| Crystal | Case | Theory | Average Born effective charge of Ag [e] | Average Born effective charge of Hf [e] | Average Born effective charge of Zr [e] | Average Born effective charge of O [e] |
|---|---|---|---|---|---|---|
| Ag-substituted m-phase Hf₀.₅Zr₀.₅O₂ (P21/c) with an Ag cation fraction of 6.25% and a compensating O-vacancy fraction of 4.69% | relaxed lattice parameters and positions (zero stress), one Hf₁₅Zr₁₅Ag₂O₆₁ SQS, no configurational averaging | r2SCAN+rVV10 | 1.22 | 5.13 | 5.22 | -2.59 |